First-principles data

With DFT (PBEsol), we obtain for HfTaIr4Zn2 (P4/mmm) an electronic DOS in a window of about ±0.2 eV centered on the Fermi energy of 0.285 states/eV per atom, a polycrystalline shear modulus in the Voigt-Reuss-Hill approximation of 95.28 GPa, a Young's modulus E in the Hill approximation of 253.7 GPa, a C11 of 342.1 GPa, a C12 of 178.3 GPa and a C13 of 224.5 GPa.

Calculations on Ti2VSi3 (Amm2) (at 12 GPa) with optB86b-vdW yield an electronic DOS in a window of about ±0.2 eV centered on the Fermi energy of 0.607 states/eV per atom.

Calculations on BaGa4Si3 (P4/mmm) with HSE06 hybrid DFT yield an electronic DOS in a window of about ±0.2 eV centered on the Fermi energy of 0.208 states/eV per atom.

With MVS, we obtain for PtCoNi2Si2 (P4mm) an electronic DOS in a window of about ±0.2 eV centered on the Fermi energy of 0.559 states/eV per atom.

With MS0, we obtain for V3Mo (Immm) an electronic DOS in a window of about ±0.2 eV centered on the Fermi energy of 1.296 states/eV per atom and an average electron speed at the Fermi level of 3.401 10⁵ m/s.

With AM05, we obtain for VRuCoSi3 (R3m) (-1% equibiaxial strain in (0001)) an electronic DOS in a window of about ±0.2 eV centered on the Fermi energy of 0.609 states/eV per atom.

Calculations on FeSi (Pm-3m) (under biaxial strain of +2% in the (110) plane, other dimensions fixed) with TPSS (remark: doubtful: the average over energy may be far from the value at the Fermi level itself, and can even change the other way) yield an electronic DOS in a window of about ±0.2 eV centered on the Fermi energy of 0.334 states/eV per atom.

With optPBE-vdW, we obtain for CaGaSi (Pmmm) (lattice parameters set to SrGaSi values) an electronic DOS in a window of about ±0.2 eV centered on the Fermi energy of 0.411 states/eV per atom.

Calculations on NbNi2In (Fm-3m) with MN12-SX yield an electronic DOS in a window of about ±0.2 eV centered on the Fermi energy of 0.338 states/eV per atom and an average electron speed at the Fermi level of 5.917 10⁵ m/s.

Calculations on V5WC3 (P3m1) (on the lattice of Nb5WC3) with DFT-LDA (remark: doubtful: a control may not isolate what it is meant to, or may not be quite as described) yield an electronic DOS in a window of about ±0.2 eV centered on the Fermi energy of 0.787 states/eV per atom.

With PBEsol+SOC, we obtain for Hf2WB2 (P4/mbm) an electronic DOS in a window of about ±0.2 eV centered on the Fermi energy of 0.472 states/eV per atom.

Calculations on hexagonal TiB2 (-1.2% equibiaxial strain in (10-10)) with r²SCAN-L yield an electronic DOS in a window of about ±0.2 eV centered on the Fermi energy of 0.134 states/eV per atom, a ΔE vs. the undeformed cell of 5.322 meV/atom and an avg. in-plane stress (+ = tension) of -8.014 GPa.

Calculations on MgScPt (Cmcm) (under biaxial strain of -4.5% in the (001) plane, other dimensions fixed) with HSE06 hybrid DFT yield an electronic DOS in a window of about ±0.2 eV centered on the Fermi energy of 0.460 states/eV per atom, a ΔE vs. the undeformed cell of 66.75 meV/atom and an avg. in-plane stress (+ = tension) of -14.31 GPa.

Calculations on TlPd5As (P4/mmm) (lattice parameters set to CdPd5As values) with optB86b-vdW yield an electronic DOS in a window of about ±0.2 eV centered on the Fermi energy of 0.157 states/eV per atom.

With HSE12, we obtain for V8Au (I4/mmm) (+1% equibiaxial strain in (001)) an electronic DOS in a window of about ±0.2 eV centered on the Fermi energy of 0.594 states/eV per atom, a ΔE vs. the undeformed cell of 2.472 meV/atom and an avg. in-plane stress (+ = tension) of 2.933 GPa.

Calculations on LaNiO2 (P4/mmm) with HSEsol yield an electronic DOS in a window of about ±0.2 eV centered on the Fermi energy of 0.071 states/eV per atom, a spin polarisation near the Fermi level of 67.75 % and a highest spin moment of any atom of 0.984 μB.

With SCAN, we obtain for Zr4N (Pm-3m) an electronic DOS in a window of about ±0.2 eV centered on the Fermi energy of 0.849 states/eV per atom.

With DFT-LDA, we obtain for TiNiSb (P4/nmm) an electronic DOS in a window of about ±0.2 eV centered on the Fermi energy of 0.687 states/eV per atom.

Calculations on Mg2ZrPt4Ge (P4/mmm) with r2SCAN meta-GGA yield an electronic DOS in a window of about ±0.2 eV centered on the Fermi energy of 0.549 states/eV per atom.

With HSE06 hybrid DFT, we obtain for CaLaPd (Cmcm) an electronic DOS in a window of about ±0.2 eV centered on the Fermi energy of 0.684 states/eV per atom.

With HSE06 hybrid DFT, we obtain for L12 NbIr3 (+2% uniaxial strain parallel to [110]) an electronic DOS in a window of about ±0.2 eV centered on the Fermi energy of 0.243 states/eV per atom, an average electron speed at the Fermi level of 8.076 10⁵ m/s, a ΔE vs. the undeformed cell of 10.48 meV/atom and an applied uniaxial stress (σ > 0 for tension) of 11.12 GPa.

With HSE06 hybrid DFT, we obtain for Co2Si (Fm-3m) (-2% equibiaxial strain in (001)) an electronic DOS in a window of about ±0.2 eV centered on the Fermi energy of 0.191 states/eV per atom, a spin polarisation near the Fermi level of 32.81 % and a highest spin moment of any atom of 1.371 μB.

Calculations on HfCu2In (Fm-3m) with rMS-RPBEl yield an electronic DOS in a window of about ±0.2 eV centered on the Fermi energy of 0.317 states/eV per atom and an average electron speed at the Fermi level of 7.466 10⁵ m/s.

With DFT-LDA, we obtain for Ta3Pt4Cu (Pmmm) an electronic DOS in a window of about ±0.2 eV centered on the Fermi energy of 0.589 states/eV per atom.

Calculations on BaAgZn2Ga (Imm2) with r2SCAN meta-GGA yield an electronic DOS in a window of about ±0.2 eV centered on the Fermi energy of 0.425 states/eV per atom.

Calculations on Ti3Mo2Pt (P4/mmm) (at 4 GPa) with DFT (PBEsol) yield an electronic DOS in a window of about ±0.2 eV centered on the Fermi energy of 0.966 states/eV per atom.

Calculations on Ni4AlAs3 (P-6m2) with DFT-LDA yield an electronic DOS in a window of about ±0.2 eV centered on the Fermi energy of 0.567 states/eV per atom.

Calculations on TiGaSi (Cmcm) (at 9 GPa) with DFT-LDA yield an electronic DOS in a window of about ±0.2 eV centered on the Fermi energy of 0.473 states/eV per atom.

With r2SCAN meta-GGA, we obtain for NbVC (P21/m) an electronic DOS in a window of about ±0.2 eV centered on the Fermi energy of 0.439 states/eV per atom, a directionally averaged bare plasma frequency of 2.682 eV and a direction-averaged resistivity scaling figure of merit (ρ0λ) of 24.04 10⁻¹⁶ Ω m².

Calculations on Sr2Mg2Pt2Si3Ge (C2) with OFR2 (remark: doubtful) yield an electronic DOS in a window of about ±0.2 eV centered on the Fermi energy of 0.370 states/eV per atom.

With DFT-LDA, we obtain for Sb4SeTe5 (C2/m) an electronic DOS in a window of about ±0.2 eV centered on the Fermi energy of 0.332 states/eV per atom.

With HSE06 hybrid DFT, we obtain for Sc4As3S (Cmmm) an electronic DOS in a window of about ±0.2 eV centered on the Fermi energy of 0.206 states/eV per atom, a polycrystalline shear modulus in the Voigt-Reuss-Hill approximation of 66.25 GPa, a Young's modulus E in the Hill approximation of 161.6 GPa, a Poisson's ratio νH in the Hill approximation of 0.219, a longitudinal sound speed in the polycrystalline material of 6.328 km s⁻¹ and a polycrystalline shear wave velocity of 3.795 km s⁻¹.